formula, space group, method, result
NiGeP, No. 14, DFT (r2SCAN), number of electrons in occupied 3d states per Ni atom 8.8; centre of gravity of the occupied Ni 3d states with respect to the Fermi energy -2.99 eV; number of electrons in occupied 4s states per Ge atom 1.6; centre of gravity of the occupied Ge 4s states with respect to the Fermi energy -8.47 eV; number of electrons in occupied 4p states per Ge atom 2.6; centre of gravity of the occupied Ge 4p states with respect to the Fermi energy -3.98 eV
Y2Ta3Ge4, P21/c, DFT (r2SCAN), number of electrons in occupied 4p states per Ge atom 2.9; centre of gravity of the occupied Ge 4p states with respect to the Fermi energy -3.27 eV
UBiSb, No. 129, r²SCAN+rVV10, number of electrons in occupied 5s states per Sb atom 1.5; centre of gravity of the occupied Sb 5s states with respect to the Fermi energy -8.87 eV; number of electrons in occupied 5p states per Sb atom 3.4; centre of gravity of the occupied Sb 5p states with respect to the Fermi energy -2.09 eV
LaY₂Pt₂AgIn₃, No. 38, DFT (r2SCAN), number of electrons in occupied 5d states per Pt atom 9.0; centre of gravity of the occupied Pt 5d states with respect to the Fermi energy -3.29 eV; number of electrons in occupied 4d states per Ag atom 9.7; centre of gravity of the occupied Ag 4d states with respect to the Fermi energy -5.56 eV; number of electrons in occupied 5s states per In atom 1.2; centre of gravity of the occupied In 5s states with respect to the Fermi energy -5.79 eV
Cu2ZnSiSe4, I-4, DFT (r2SCAN), number of electrons in occupied 3d states per Cu atom 9.8; mean energy of the filled copper 3d states measured from the valence band edge -1.76 eV; number of electrons in occupied 3d states per Zn atom 10; mean energy of the filled zinc 3d states measured from the valence band edge -7.38 eV; number of electrons in occupied 3p states per Si atom 2.2; number of electrons in occupied 4p states per Se atom 4.8
ZnGa2Te4, I-42m, r²SCAN+rVV10, number of electrons in occupied 3d states per Zn atom 10; mean energy of the filled zinc 3d states measured from the valence band edge -7.03 eV; number of electrons in occupied 4s states per Ga atom 1.2; mean energy of the filled gallium 4s states measured from the valence band edge -7.13 eV; number of electrons in occupied 4p states per Ga atom 1.9; number of electrons in occupied 5s states per Te atom 1.7
Zn₂Ga₆Al, No. 146, DFT (r2SCAN), number of electrons in occupied 3d states per Zn atom 9.9; centre of gravity of the occupied Zn 3d states with respect to the Fermi energy -7.81 eV; number of electrons in occupied 4s states per Ga atom 1.2; centre of gravity of the occupied Ga 4s states with respect to the Fermi energy -5.85 eV; number of electrons in occupied 4p states per Ga atom 2.1; centre of gravity of the occupied Ga 4p states with respect to the Fermi energy -3.74 eV
MnZrSe3, P21/m, r²SCAN+rVV10, number of electrons in occupied 3d states per Mn atom 5.3; mean energy of the filled manganese 3d states measured from the valence band edge -3.07 eV; number of electrons in occupied 4d states per Zr atom 2.7; number of electrons in occupied 4p states per Se atom 4.7; mean energy of the filled selenium 4p states measured from the valence band edge -2.97 eV
Hf₄AlC₂S, No. 187, DFT (r2SCAN), number of electrons in occupied 5d states per Hf atom 2.9; centre of gravity of the occupied Hf 5d states with respect to the Fermi energy -3.37 eV; number of electrons in occupied 3p states per Al atom 2.2; centre of gravity of the occupied Al 3p states with respect to the Fermi energy -2.22 eV; number of electrons in occupied 2p states per C atom 3.3; centre of gravity of the occupied C 2p states with respect to the Fermi energy -3.73 eV
C₂₃H₄₅N₃O₃, No. 1, r²SCAN+rVV10, number of electrons in occupied 2p states per C atom 2.9; mean energy of the filled carbon 2p states measured from the valence band edge -4.33 eV; number of electrons in occupied 1s states per H atom 0.7; mean energy of the filled hydrogen 1s states measured from the valence band edge -4.71 eV; number of electrons in occupied 2p states per O atom 4.7; mean energy of the filled oxygen 2p states measured from the valence band edge -2.52 eV
HfTa₂Mn₉, No. 166, DFT (r2SCAN), number of electrons in occupied 5d states per Hf atom 3.2; centre of gravity of the occupied Hf 5d states with respect to the Fermi energy -2.15 eV; number of electrons in occupied 5d states per Ta atom 4.2; centre of gravity of the occupied Ta 5d states with respect to the Fermi energy -2.18 eV; number of electrons in occupied 3d states per Mn atom 5.7; centre of gravity of the occupied Mn 3d states with respect to the Fermi energy -2.88 eV
C₁₃H₁₉ClGeN₂, No. 2, r²SCAN+rVV10, number of electrons in occupied 4p states per Ge atom 1.6; mean energy of the filled germanium 4p states measured from the valence band edge -2.67 eV; number of electrons in occupied 2p states per C atom 2.9; mean energy of the filled carbon 2p states measured from the valence band edge -5.38 eV; number of electrons in occupied 3p states per Cl atom 5.5; mean energy of the filled chlorine 3p states measured from the valence band edge -2.40 eV
SrLaPd2Sb2, P63/mmc, r²SCAN+rVV10, number of electrons in occupied 5s states per Sb atom 1.6; centre of gravity of the occupied Sb 5s states with respect to the Fermi energy -9.35 eV; number of electrons in occupied 5p states per Sb atom 3.9; centre of gravity of the occupied Sb 5p states with respect to the Fermi energy -2.37 eV
Rb₂AlNp₃O₁₂, No. 12, r²SCAN+U, number of electrons in occupied 5f states per Np atom 3.5; mean energy of the filled neptunium 5f states measured from the valence band edge -1.70 eV; number of electrons in occupied 2p states per O atom 4.6; mean energy of the filled oxygen 2p states measured from the valence band edge -2.25 eV
Ba₂CuAgAu₆, No. 12, DFT (r2SCAN), number of electrons in occupied 5d states per Au atom 9.8; centre of gravity of the occupied Au 5d states with respect to the Fermi energy -4.61 eV
V₂Ni₃Si, No. 166, DFT (r2SCAN), number of electrons in occupied 3d states per V atom 3.9; centre of gravity of the occupied V 3d states with respect to the Fermi energy -1.74 eV; number of electrons in occupied 3d states per Ni atom 8.8; centre of gravity of the occupied Ni 3d states with respect to the Fermi energy -2.56 eV; number of electrons in occupied 3p states per Si atom 3.2; centre of gravity of the occupied Si 3p states with respect to the Fermi energy -4.65 eV
NaAg₂BiO₄, No. 129, DFT (r2SCAN), number of electrons in occupied 4d states per Ag atom 9.4; centre of gravity of the occupied Ag 4d states with respect to the Fermi energy -3.87 eV; number of electrons in occupied 6s states per Bi atom 1.6; centre of gravity of the occupied Bi 6s states with respect to the Fermi energy -9.05 eV; number of electrons in occupied 6p states per Bi atom 1.6; centre of gravity of the occupied Bi 6p states with respect to the Fermi energy -3.72 eV
VRuIr₂, No. 123, DFT (r2SCAN), number of electrons in occupied 3d states per V atom 3.8; centre of gravity of the occupied V 3d states with respect to the Fermi energy -2.42 eV; number of electrons in occupied 4d states per Ru atom 7.2; centre of gravity of the occupied Ru 4d states with respect to the Fermi energy -2.98 eV; number of electrons in occupied 5d states per Ir atom 7.8; centre of gravity of the occupied Ir 5d states with respect to the Fermi energy -3.64 eV
CrPd₁₄Te, No. 123, DFT (r2SCAN), number of electrons in occupied 5p states per Te atom 3.7; centre of gravity of the occupied Te 5p states with respect to the Fermi energy -5.76 eV
Au4SnSb3, Pm-3m, DFT (r2SCAN), number of electrons in occupied 5d states per Au atom 9.6; centre of gravity of the occupied Au 5d states with respect to the Fermi energy -4.88 eV; number of electrons in occupied 5s states per Sn atom 1.8; centre of gravity of the occupied Sn 5s states with respect to the Fermi energy -7.08 eV; number of electrons in occupied 5p states per Sn atom 2.5; centre of gravity of the occupied Sn 5p states with respect to the Fermi energy -3.54 eV
Ba₅Ge₂Te₂, No. 64, r²SCAN+rVV10, number of electrons in occupied 5s states per Te atom 1.9; mean energy of the filled tellurium 5s states measured from the valence band edge -11.35 eV; number of electrons in occupied 5p states per Te atom 5.4; mean energy of the filled tellurium 5p states measured from the valence band edge -3.12 eV
Ag₂Cr₂GeS₆, No. 12, DFT (r2SCAN), number of electrons in occupied 4p states per Ge atom 2.2; number of electrons in occupied 3p states per S atom 4.7; mean energy of the filled sulfur 3p states measured from the valence band edge -2.82 eV
(C6H8N2)(C6Br2F4), P-1, r²SCAN+rVV10, number of electrons in occupied 4p states per Br atom 4.9; mean energy of the filled bromine 4p states measured from the valence band edge -2.32 eV; number of electrons in occupied 2p states per F atom 5.2; mean energy of the filled fluorine 2p states measured from the valence band edge -6.08 eV
LaCuSb₂, No. 129, r²SCAN+rVV10, number of electrons in occupied 5s states per Sb atom 1.6; centre of gravity of the occupied Sb 5s states with respect to the Fermi energy -9.37 eV; number of electrons in occupied 5p states per Sb atom 3.6; centre of gravity of the occupied Sb 5p states with respect to the Fermi energy -2.78 eV
Au₄Ga₄Sn₃, No. 71, DFT (r2SCAN), number of electrons in occupied 5d states per Au atom 9.5; centre of gravity of the occupied Au 5d states with respect to the Fermi energy -5.19 eV; number of electrons in occupied 4s states per Ga atom 1.3; centre of gravity of the occupied Ga 4s states with respect to the Fermi energy -6.12 eV; number of electrons in occupied 4p states per Ga atom 2.1; centre of gravity of the occupied Ga 4p states with respect to the Fermi energy -4.10 eV
SrZn₂InSn, No. 107, DFT (r2SCAN), number of electrons in occupied 5s states per Sn atom 1.6; centre of gravity of the occupied Sn 5s states with respect to the Fermi energy -7.68 eV; number of electrons in occupied 5p states per Sn atom 3.8; centre of gravity of the occupied Sn 5p states with respect to the Fermi energy -2.62 eV
Ni₆SbTe₂, No. 107, DFT (r2SCAN), number of electrons in occupied 5s states per Te atom 1.8; centre of gravity of the occupied Te 5s states with respect to the Fermi energy -12.62 eV; number of electrons in occupied 5p states per Te atom 4.3; centre of gravity of the occupied Te 5p states with respect to the Fermi energy -4.65 eV
C23H13NO2, P21/m, r²SCAN+rVV10, number of electrons in occupied 2p states per C atom 2.7; mean energy of the filled carbon 2p states measured from the valence band edge -4.88 eV; number of electrons in occupied 1s states per H atom 0.7; mean energy of the filled hydrogen 1s states measured from the valence band edge -5.74 eV; number of electrons in occupied 2p states per O atom 4.5; mean energy of the filled oxygen 2p states measured from the valence band edge -3.55 eV
Sr₁₂MgZn₅, No. 71, DFT (r2SCAN), number of electrons in occupied 3d states per Zn atom 10; centre of gravity of the occupied Zn 3d states with respect to the Fermi energy -7.25 eV
La₂Au₃Si₃, No. 59, DFT (r2SCAN), number of electrons in occupied 5d states per La atom 2.2; centre of gravity of the occupied La 5d states with respect to the Fermi energy -2.62 eV; number of electrons in occupied 4f states per La atom 0.2; centre of gravity of the occupied La 4f states with respect to the Fermi energy -2.07 eV; number of electrons in occupied 5d states per Au atom 9.5; centre of gravity of the occupied Au 5d states with respect to the Fermi energy -5.39 eV
Sr₂MnPt₄Si₃, No. 115, DFT (r2SCAN), number of electrons in occupied 3d states per Mn atom 5.5; centre of gravity of the occupied Mn 3d states with respect to the Fermi energy -3.36 eV; number of electrons in occupied 5d states per Pt atom 9.1; centre of gravity of the occupied Pt 5d states with respect to the Fermi energy -4.02 eV; number of electrons in occupied 3p states per Si atom 3.1; centre of gravity of the occupied Si 3p states with respect to the Fermi energy -3.78 eV
MgCu₅Au₆, No. 71, DFT (r2SCAN), number of electrons in occupied 3d states per Cu atom 9.8; centre of gravity of the occupied Cu 3d states with respect to the Fermi energy -2.55 eV; number of electrons in occupied 5d states per Au atom 9.8; centre of gravity of the occupied Au 5d states with respect to the Fermi energy -4.90 eV